| formula | symmetry | system | functional | remark | result |
|---|---|---|---|---|---|
| H2NiSeO5 | C2/c | neutral H vacancy, 36-atom cell | r2SCAN meta-GGA | - | net spin moment of the cell 7 μB; largest spin moment on one atom 1.692 μB; median energy of the optical transitions 5.179 eV |
| LaBaF₅ | C2/c | potassium dopant on a barium site, substitution level 1/6 | r2SCAN+D3(BJ) | - | net spin moment of the cell 1 μB; largest spin moment on one atom 0.063 μB |
| PtGeS2Se | C2/m | P substituting for S (2-fold site), 5% P | GGA-PBEsol | - | net spin moment of the cell 0.992 μB; largest spin moment on one atom 0.709 μB |
| BaTiNiP2 | I-4m2 | Al substituting for Ni, 1 in 5 | PBEsol+U | doubtful | net spin moment of the cell 0.395 μB; largest spin moment on one atom 0.049 μB |
| UCaLiF₈ | I4̄ | neutral fluorine-site vacancy (2-fold site), 33-atom supercell | GGA-PBEsol | - | net spin moment of the cell 4 μB; largest spin moment on one atom 1.181 μB |
| GaPO₂S₂ | P1 | neutral copper at an interstitial site, 36-atom supercell | r2SCAN+rVV10 | - | net spin moment of the cell 1 μB; largest spin moment on one atom 0.147 μB |
| davemaoite (calcium metasilicate) | Pm3̄m | palladium dopant on a calcium site, with 12.5% palladium | GGA-PBEsol | - | net spin moment of the cell 2 μB; largest spin moment on one atom 1.198 μB |
| PbCdKCs | Ama2 | indium dopant on a lead site, substitution level 1/8 | vdW-DF2 | - | net spin moment of the cell 0.912 μB; largest spin moment on one atom 0.103 μB |